DFT results

r2SCAN run on Hf₁₁Au₆N₆(010) [Cmcm] (remark: on the Hf side of (010), O next to Hf, H to Au and Hf) finished: r2SCAN E_act for H₂O_ads dissociation = 0.27 eV, ETS(H₂O dissociation, r²SCAN) = -0.91 eV
r2SCAN run on Ta₃N₂ [P6₃/mmc], no spin finished: formation energy per atom = -1.0 eV atom⁻¹
r2SCAN run on Zr2Ti3N6 [C2/m] finished: volume per atom = 11 Å^3/atom
r2SCAN run on K₆Na₃Al₃H₄F₁₄ [Immm] finished: volume per atom = 13 Å^3/atom
r2SCAN run on La₂FeIr₂ [C2/c] finished: maximum magnetic moment on an individual atom = 3.08 Bohr magnetons, net magnetization = 0.00 T, magnitude of the spin polarization at the Fermi level = 0.00 %, energy gain of the FM state over the most stable alternative spin configuration = -23.2 meV per magnetic atom
r2SCAN run on Tl₃HgRu₄O₁₄ [R3̄m] (remark: the magnetic order is undecided) finished: maximum magnetic moment on an individual atom = 1.20 Bohr magnetons, net magnetization = 0.19 T, magnitude of the spin polarization at the Fermi level = 39 %, energy gain of the FM state over the most stable alternative spin configuration = -39 meV per magnetic atom
r2SCAN run on Ti₅Si₃B [P6₃/mcm] finished: bulk modulus B0 = 160 GPa
r2SCAN+rVV10 run on Hf₈Tl₂C₇(0001) [R3̄m] finished: γ_surf = 0.7 J m⁻²
r2SCAN run on WNiP₆(001) [C2/m] finished: γ_surf = 0.5 J m⁻²
r2SCAN run on CaTi₄SiN₃ [Pmma] finished: bulk modulus B0 = 104 GPa
r2SCAN run on AgBiS2 [P3m1] finished: D_calc = 6.42 g cm⁻³, energy above the convex hull of competing phases = 9 meV atom⁻¹, energy of cohesion = 3.08 eV atom⁻¹; vs observed: AgBiS2 (matildite, P-3m1): density = 6.99 g/cm³ (calculated from cell, X-ray)
r2SCAN run on La₂BeB₇(110) [P4bm] finished: γ_surf = 2.0 J m⁻²